Computed values

Task: estimate the r2SCAN+rVV10 result for a neutral P vacancy (site 1 of 5) in In2Al6P5As3 (P3m1) (48-atom cell, from the pure elements).
Answer: formation energy 4.57 eV

Q: What does PET-OMat-S (machine-learned potential) give for the neutral Vac_Pd defect (site 5 of 5) in tetragonal ZrPd14Au (P4/mmm) (supercell size: 32 atoms, reference: pure elements)?
A: The formation energy is 1.25 eV.

Task: estimate the PET-OMat-S (machine-learned potential) result for the neutral Vac_Ba defect in trigonal Ba2Sr7 (P-31m) (in the strontium-rich limit, using a cell of 27 atoms).
Answer: formation energy 0.85 eV

Q: What does DFT (PBEsol) give for the neutral Vac_Sr defect in rhombohedral SrBi2ZrO6 (R3) (supercell size: 40 atoms, reference: pure elements)?
A: The formation energy is 6.26 eV.

Task: estimate the hybrid DFT (HSE06) result for the neutral Vac_Si defect in tetragonal Au5AgSi (P4/mmm) (supercell size: 28 atoms, reference: pure elements) (remark: doubtful: it includes the strain energy of another functional's geometry).
Answer: formation energy 0.52 eV

Q: What does PET-OMAD-S (machine-learned potential) give for the neutral Vac_Cu defect in orthorhombic Pt2CuAl (Pmmm) (supercell size: 32 atoms, reference: pure elements)?
A: The formation energy is 0.97 eV.

Task: estimate the DFT (r2SCAN) result for the neutral Vac_O defect in trigonal BaOsFeO6 (P312) (supercell size: 27 atoms, reference: pure elements) (remark: doubtful: the cells may be in different spin or electronic states, so their differences needn't come from the stated change).
Answer: formation energy 2.26 eV

Task: estimate the optPBE-vdW result for the neutral Vac_Si defect (next to 8 Mo and 2 Si) in monoclinic Mo9NiSi6 (C2) (supercell size: 32 atoms, reference: pure elements) (remark: doubtful: it includes the strain energy of another functional's geometry).
Answer: formation energy 1.58 eV

Q: What does SevenNet-l3i5 (machine-learned potential) give for a neutral N vacancy (next to 4 In) in In3AlN4 (Pmm2) (32-atom cell, from the pure elements)?
A: The formation energy is 1.67 eV.

Task: estimate the r2SCAN+rVV10 result for the neutral Vac_Ir defect (site 1 of 2) in tetragonal La8Ir5Ni (I-4) (supercell size: 28 atoms, reference: pure elements) (remark: doubtful: it includes the strain energy of another functional's geometry).
Answer: formation energy 1.11 eV

Task: estimate the BEEF-vdW result for the neutral Co_Fe defect in tetragonal Zr4FeCo (I422) (supercell size: 24 atoms, reference: pure elements) (remark: doubtful: it includes the strain energy of another functional's geometry).
Answer: formation energy -0.33 eV

Task: estimate the WC result for the neutral Vac_O defect (3-fold site) in hexagonal Ca5Bi3O12 (P-62m) (supercell size: 40 atoms, reference: pure elements) (remark: doubtful: it includes the strain energy of another functional's geometry).
Answer: formation energy 1.82 eV

Q: What does r2SCAN+rVV10 give for the neutral Co_Al defect (next to 2 Al, 5 Co and 3 Cu) in monoclinic Co2Cu2Al3 (Cm) (supercell size: 35 atoms, reference: pure elements) (remark: doubtful: it includes the strain energy of another functional's geometry)?
A: The formation energy is 0.48 eV.

Task: estimate the PET-OMAD-S (machine-learned potential) result for the neutral Vac_Sr defect (site 1 of 2) in trigonal Sr3ScTi2O9 (P-3m1) (supercell size: 30 atoms, reference: pure elements).
Answer: formation energy 9.50 eV

Q: What does SevenNet-l3i5 (machine-learned potential) give for the neutral Se_Cu defect in cubic Ba4Cu3O6Se (Im-3m) (supercell size: 28 atoms, reference: pure elements)?
A: The formation energy is 0.32 eV.

Task: estimate the SevenNet-l3i5 (machine-learned potential) result for the neutral Vac_Au defect (site 1 of 3) in monoclinic CaAu6Zn6 (C2/m) (supercell size: 26 atoms, reference: pure elements).
Answer: formation energy 0.78 eV

Q: What does hybrid DFT (HSE06) give for a neutral Ag-on-Zn antisite (14-fold site) in AgCu2Zn3 (P4/mmm) (24-atom cell, from the pure elements) (remark: doubtful: it includes the strain energy of another functional's geometry)?
A: The formation energy is 0.59 eV.

Task: estimate the DFT (PBEsol) result for the neutral La_Au defect (4-fold site) in tetragonal La2Au3ZnGa4 (P-4m2) (supercell size: 30 atoms, reference: pure elements).
Answer: formation energy 1.87 eV

Q: What does MACE-MPA-0 (machine-learned potential) give for the neutral Vac_Rh defect (next to 3 Ga, 4 La and 3 Rh) in monoclinic La3Rh4Ga2 (C2/m) (supercell size: 27 atoms, reference: pure elements)?
A: The formation energy is 1.20 eV.

Q: What does MACE-MPA-0 (machine-learned potential) give for a neutral Ac vacancy in AcOCl (P4/nmm) (24-atom cell, from the pure elements)?
A: The formation energy is 12.35 eV.

Task: estimate the DFT (r2SCAN) result for a neutral K interstitial in KICl2 (C2/c) (32-atom cell, from the pure elements) (remark: doubtful: it includes the strain energy of another functional's geometry).
Answer: formation energy -1.99 eV

Q: What does MS0 give for the neutral Vac_N defect (6-fold site) in rhombohedral Hf3Zr3TiN8 (R-3m) (supercell size: 60 atoms, reference: pure elements) (remark: doubtful: it includes the strain energy of another functional's geometry)?
A: The formation energy is 4.02 eV.

Task: estimate the DFT (r2SCAN) result for the neutral Ti_Ir defect (site 3 of 3) in tetragonal La2TiIr4P3 (P-4m2) (supercell size: 30 atoms, reference: pure elements).
Answer: formation energy 3.07 eV

Task: estimate the PET-OMAD-S (machine-learned potential) result for the neutral Vac_Pd defect (site 2 of 4) in tetragonal TiPd9Al2 (P4/mmm) (supercell size: 48 atoms, reference: pure elements).
Answer: formation energy 1.55 eV